Calculated properties

We ran HSE06@PBE on a 2D sheet of As2Te3 and found that its EA is 3.9 eV. We ran LDA on HgCd5S2Se4 (P3m1) and found that its calculated minimum vertical band gap is 0.185 eV. We ran PET-OMat-S (machine-learned potential) on rutile NbO2 (remark: without LO-TO splitting) and found that its highest phonon wavenumber at q = 0 (without LO–TO splitting) is 679 cm^-1. When Sn4C3Ge (P3m1) is calculated with rev-vdW-DF2, the crystal density is 6.370 g/cm3, the avg. NN distance r_NN is 2.260 angstrom, the lattice constant a is 3.712 angstrom, the lattice parameter c is 12.75 angstrom and the average Sn-site bond length (first coordination sphere) is 2.240 angstrom. When AgTe (F-43m) is calculated with r2SCAN (remark: doubtful: it includes the strain energy of another functional's geometry), the heat of formation is 0.1 eV atom⁻¹. When V2FeAuO7 (C2) (+1.5% biaxial strain in the (001) plane) is calculated with PBE, the magnetization M is 0.5 μ_B/atom. We ran r2SCAN on awaruite (FeNi3) and found that its elastic constant C44 is 143.2 GPa, its largest local magnetic moment (spin contribution) is 3.168 Bohr magnetons, its isotropic Poisson ratio (VRH) is 0.288, its longitudinal sound speed in the polycrystalline material is 6.259 km/s, its shear sound speed (polycrystalline) is 3.416 km/s and its Debye characteristic temperature from elastic data is 512.3 K. Measurements on it find a C44 of 124 GPa (298 K) and an ordered moment of 2.99 μB (Cu3Au type, for Fe, ordered state). Measurements on FeNi3 (phase not stated) find a Debye temperature of 400 K (calorimetric, approximate value, specific heat). When SeMoO6 (P4/mmm) (at 7.5 GPa) is calculated with PBEsol, the lattice constant a is 3.684 angstrom, the lattice parameter c is 7.268 angstrom, the crystal density is 4.561 g/cm3, the avg. NN distance r_NN is 1.814 angstrom and the mean distance d_avg of the 6 nearest atoms from the Se site is 1.817 angstrom. We ran PBEsol on BaY2MnO5 (Immm) (+1.6% uniaxial strain along [100]) and found that its magnetization M is 0.5 μ_B/atom. When hexagonal AlYO3 (-2.4% uniaxial strain along [1-100], other dimensions held) is calculated with r2SCAN, the hole effective mass m_h* harmonically averaged over directions is 1.224 m_e, the strain energy is 6.268 meV per atom and the longitudinal stress in uniaxial tension (+) or compression (−) is -6.799 GPa. When SnSi3 (P-4m2) (+3% biaxial strain in the (001) plane) is calculated with PET-OMat-S (machine-learned potential), the cell volume per atom is 25 Å³ per atom. We ran PBE on WSr2O5 (C2/m) (remark: doubtful) and found that its hole effective mass m_h* harmonically averaged over directions is 3.381 m_e. When Zn2SeTe (P3m1) is calculated with LDA, the lowest optical phonon frequency at Γ (imaginary shown as negative) is 39.77 cm^-1. We ran PBEsol on ZnMgCd2S4 (P2221) and found that its crystal density is 4.050 g/cm3, its avg. NN distance r_NN is 2.406 angstrom, its lattice constant a is 5.677 angstrom, its lattice parameter b is 11.31 angstrom, its lattice parameter c is 5.654 angstrom and its mean distance d_avg of the 4 nearest atoms from the S site is 2.454 angstrom. When a sheet of Hf2SSe3 is calculated with PBEsol, the EA is 5.1 eV. We ran vdW-DF2 on PtCu (P4/mmm) (at 3 GPa) and found that its cell volume per atom is 15 Å³ per atom.